{"compound": "tetragonal InAlP₂", "space_group": "#115", "system": "Ba at the In position (Ba_{In})", "method": "DD-RSH-CAM", "remark": "a charge may not be stable; this method missed its lab check on levels", "zero-phonon energy for electron capture at a centre of charge 0 [eV]": 1.59, "relaxation energy E_rel (electron capture, initial charge 0) [eV]": 0.29, "avg. phonon energy (e⁻ capture at q = 0) [meV]": 26, "lower bound on the Huang–Rhys factor S for electron capture in charge state 0": 11.2, "classical electron capture barrier for charge state 0 [eV]": 1.45, "photoluminescence peak energy for radiative recombination of a conduction-band electron with the defect in charge state 0 [eV]": 1.30}
{"compound": "the reaction MoNBr3* → MoBr3* + N* on Mo/N-terminated β-Mo2N(001)", "method": "harmonic transition-state theory on RPBE//rev-vdW-DF2", "remark": "the barrier may be far too high, as the path may not begin at the reactant's lowest pose; a reactant or product has no intact minimum; further bonds break past the saddle", "log10 of the forward rate constant in s⁻¹ at 200 °C": -4.2, "log10 of the forward rate constant in s⁻¹ at 300 °C": -1.2, "log10 of the forward rate constant in s⁻¹ at 400 °C": 0.9}
{"compound": "bare Si(111), with adatoms and rest atoms (2×2)", "system": "recoil ejection of Si from the surface, kick along the outward normal to the Si atom, which has 4 Si-Si bonds to the surface and is outermost, 1.54 nm² cell at 0 K, one trajectory after a recoil of 6.834 eV", "method": "r2SCAN molecular dynamics", "magnetic moment from the spin density inside the Si's atomic spheres at a simulation time of 8.04 fs [Bohr magnetons]": 0.00, "magnetic moment from the spin density inside the Si's atomic spheres at a simulation time of 17.19 fs [Bohr magnetons]": 0.09, "magnetic moment from the spin density inside the Si's atomic spheres at a simulation time of 26.39 fs [Bohr magnetons]": 0.13, "magnetic moment from the spin density inside the Si's atomic spheres at a simulation time of 40.66 fs [Bohr magnetons]": 0.47, "magnetic moment from the spin density inside the Si's atomic spheres at a simulation time of 59.53 fs [Bohr magnetons]": 0.52, "magnetic moment from the spin density inside the Si's atomic spheres at a simulation time of 82.85 fs [Bohr magnetons]": 0.55}
{"compound": "transition state of the gas-phase reaction Ru(C2H5)Cp(CO)2 + Si(NH2)(OSiH3)3 → Ru(NH2)Cp(CO)2 + Si(OSiH3)3(CH2CH3)", "system": "singlet path; second reactant: a molecular model of an amino group on oxide; surface modeled: silicon oxynitride", "method": "ωB97X-D3(BJ)", "Ru-C distance (breaking bond) [Å]": 3.01, "bond order (Mayer) of the Ru–C bond undergoing cleavage": 0.10, "Si-N distance (breaking bond) [Å]": 1.78, "bond order (Mayer) of the Si–N bond undergoing cleavage": 0.97, "Ru-N distance (forming bond) [Å]": 2.95, "Mayer bond order of the forming Ru-N bond": 0.15}
{"compound": "hexagonal wurtzite Al₀.₆₇Sc₀.₃₃N(0001) slab between the Ti-terminated (111) surfaces of two TiN electrodes shorted together", "system": "8 cation monolayers, minority cation in zigzag chains, rock-salt TiN adapted to the film's in-plane lattice, sharp single-domain model, top contact with its interfacial metal plane replaced by Nb, polarization pointing from the top interface toward the bottom", "method": "HSE06 band edges on the r2SCAN+rVV10 line-up", "remark": "this method missed its lab check; the electrode is strained by up to 5.6%", "conduction-band offset from the electrode Fermi level (P away from the interface) [eV]": 1.07, "Schottky barrier for electrons ΦBn (P toward the contact) [eV]": 2.10, "Φp (P pointing away from the interface) [eV]": 3.23, "hole barrier Φh at the interface with positive bound polarization charge [eV]": 2.20}
{"compound": "MgO", "space_group": "Fm-3m", "system": "Rh on Mg's site, net spin 1 μB at charge 0 and 2 μB at charge -1", "method": "DD-r2SCAN + one-dimensional multiphonon theory with HSE06 coupling", "remark": "the carrier changes its orbital on the way; depends on where the coupling is taken; such values missed their lab check badly, and real capture can be far faster", "direct non-radiative multiphonon capture cross-section for electrons at 300 K, defect initially in charge state 0 [cm²]": 8.2e-21}
{"compound": "the gas-phase protolysis WO(OH)3Cl + H2O → WO(OH)4 + HCl", "method": "transition-state theory with Eckart tunneling on ωB97M-V//ωB97X-D3(BJ)", "remark": "this method missed its lab check on rates", "log10 of the ratio of reaction rate to collision rate at 100 °C in the high-pressure limit": -5.7, "log10 of the ratio of reaction rate to collision rate at 200 °C in the high-pressure limit": -5.5, "log10 of the ratio of reaction rate to collision rate at 300 °C in the high-pressure limit": -5.4, "log10 of the ratio of reaction rate to collision rate at 400 °C in the high-pressure limit": -5.2}
{"compound": "amorphous In-Ga mixed oxide with a molar In-to-Ga ratio of 2:1", "system": "In atom (bonded to 6 O at 2.09 to 2.31 Å), sample 5, generated by quenching, no defect introduced", "method": "r2SCAN with semicore states", "remark": "such values missed their lab check, which had only other elements; a learned potential made the glass", "¹¹⁵In quadrupole coupling C_Q (eQV_zz/h) [MHz]": 172}